First-principles data

RPA@r²SCAN predicts that AuTaH6 (space group R-3m) has a formation energy of 0.56 eV/atom.